First-principles data

Calculations on rhombohedral NiRuSi4 (R-3m) with PET-OMat-S (machine-learned potential) yield a single-crystal elastic constant C44 of 36.71 GPa. Experimentally, GeO2 (P42/mnm) has a C44 of 161.5 GPa (rutile structure, 298 K), a Poisson's ratio of 0.26 (tetragonal, isotropic average), a longitudinal speed of sound of 8.56 km/s (rutile, 293 K, Hill average of single-crystal elastic constants, ultrasonic pulse), a transverse speed of sound of 4.902 km/s (rutile, 293 K, Hill average of single-crystal elastic constants, ultrasonic pulse) and a Debye temperature of 870 K (tetragonal). With rigid-ion Morse (force field), we obtain for rutile GeO2 (P42/mnm) a single-crystal elastic constant C44 of 168.9 GPa, a Poisson's ratio from the Hill-averaged bulk and shear moduli of 0.256, a vL (polycrystal) of 9.014 km s⁻¹, a transverse sound velocity vt of the polycrystalline aggregate of 5.164 km s⁻¹ and a Debye temperature from elastic wave velocities of 809.1 K. With MACE-MPA-0 (machine-learned potential), we obtain for rhombohedral Cu5Nb (R-3c) a single-crystal elastic constant C44 of 27.01 GPa, a Poisson's ratio from the Hill-averaged bulk and shear moduli of 0.381, a vL (polycrystal) of 4.863 km s⁻¹, a transverse sound velocity vt of the polycrystalline aggregate of 2.136 km s⁻¹ and a Debye temperature from elastic wave velocities of 303.2 K. With PET-OMat-S (machine-learned potential), we obtain for tetragonal NiCo2Pd (P4/mmm) a single-crystal elastic constant C44 of 113.5 GPa, a Poisson's ratio from the Hill-averaged bulk and shear moduli of 0.294, a vL (polycrystal) of 5.396 km s⁻¹, a transverse sound velocity vt of the polycrystalline aggregate of 2.913 km s⁻¹ and a Debye temperature from elastic wave velocities of 421.7 K. With MACE-MPA-0 (machine-learned potential), we obtain for hexagonal Sc2CuInO4 (P-6m2) a single-crystal elastic constant C44 of 24.26 GPa, a Poisson's ratio from the Hill-averaged bulk and shear moduli of 0.323, a vL (polycrystal) of 6.374 km s⁻¹, a transverse sound velocity vt of the polycrystalline aggregate of 3.259 km s⁻¹ and a Debye temperature from elastic wave velocities of 452.9 K. With PET-OMAD-S (machine-learned potential), we obtain for tetragonal NbVC2 (P4/mmm) (in the unit cell of ZrNbC2) a single-crystal elastic constant C44 of 120.0 GPa, a Poisson's ratio from the Hill-averaged bulk and shear moduli of 0.215, a vL (polycrystal) of 7.016 km s⁻¹, a transverse sound velocity vt of the polycrystalline aggregate of 4.227 km s⁻¹ and a Debye temperature from elastic wave velocities of 611.4 K. Calculations on trigonal HgZnCd4Se2Te4 (P3m1) with PET-OMAD-S (machine-learned potential) yield a single-crystal elastic constant C44 of 12.21 GPa. With DFT (PBE), we obtain for tetragonal Ge2SSe (P4/mmm) a single-crystal elastic constant C44 of 31.94 GPa, a Poisson's ratio from the Hill-averaged bulk and shear moduli of 0.198, a vL (polycrystal) of 4.964 km s⁻¹, a transverse sound velocity vt of the polycrystalline aggregate of 3.047 km s⁻¹ and a Debye temperature from elastic wave velocities of 360.4 K. Calculations on tetragonal Ti2SnBa3O9 (P4/mmm) with rigid-ion Morse (force field) yield a single-crystal elastic constant C44 of 117.6 GPa, a Poisson's ratio from the Hill-averaged bulk and shear moduli of 0.261, a vL (polycrystal) of 6.596 km s⁻¹, a transverse sound velocity vt of the polycrystalline aggregate of 3.753 km s⁻¹ and a Debye temperature from elastic wave velocities of 525.0 K. With MEAM (force field), we obtain for tetragonal Ni8CoFe2Cr (P4/mmm) a single-crystal elastic constant C44 of 106.9 GPa. Calculations on CuZn2ScSe4 (I-42m) with PET-OMat-S (machine-learned potential) yield a single-crystal elastic constant C44 of 23.94 GPa, a Poisson's ratio from the Hill-averaged bulk and shear moduli of 0.358, a vL (polycrystal) of 4.110 km s⁻¹, a transverse sound velocity vt of the polycrystalline aggregate of 1.934 km s⁻¹ and a Debye temperature from elastic wave velocities of 224.1 K. Calculations on rhombohedral ZnMnTe2 (R-3m) with MACE-MPA-0 (machine-learned potential) yield a single-crystal elastic constant C44 of 25.53 GPa, a Poisson's ratio from the Hill-averaged bulk and shear moduli of 0.293, a vL (polycrystal) of 3.555 km s⁻¹, a transverse sound velocity vt of the polycrystalline aggregate of 1.924 km s⁻¹ and a Debye temperature from elastic wave velocities of 220.9 K. With PET-OMAD-S (machine-learned potential), we obtain for trigonal Sc3Si2Cl (P-3m1) a single-crystal elastic constant C44 of 44.89 GPa. Calculations on cubic ZnNi2Si (Fm-3m) (in the unit cell of Ni2ZnGe) with r2SCAN meta-GGA yield a single-crystal elastic constant C44 of 66.63 GPa, a highest spin magnetic moment among all atomic sites of 0.000 μ_B, a Poisson's ratio from the Hill-averaged bulk and shear moduli of 0.377, a vL (polycrystal) of 5.216 km s⁻¹, a transverse sound velocity vt of the polycrystalline aggregate of 2.320 km s⁻¹ and a Debye temperature from elastic wave velocities of 342.4 K. In experiments on Pt3In (Pm-3m), the Debye temperature is 272 K (Cu3Au type, calorimetric, extrapolated to 0 K). Calculations on L12 Pt3In (Pm-3m) with r2SCAN meta-GGA yield a single-crystal elastic constant C44 of 89.33 GPa, a Poisson's ratio from the Hill-averaged bulk and shear moduli of 0.354, a vL (polycrystal) of 4.182 km s⁻¹, a transverse sound velocity vt of the polycrystalline aggregate of 1.987 km s⁻¹ and a Debye temperature from elastic wave velocities of 263.2 K. With PET-OMat-S (machine-learned potential), we obtain for Ir2CoAl (P3m1) a single-crystal elastic constant C44 of 104.4 GPa, a Poisson's ratio from the Hill-averaged bulk and shear moduli of 0.259, a vL (polycrystal) of 5.228 km s⁻¹, a transverse sound velocity vt of the polycrystalline aggregate of 2.980 km s⁻¹ and a Debye temperature from elastic wave velocities of 413.8 K.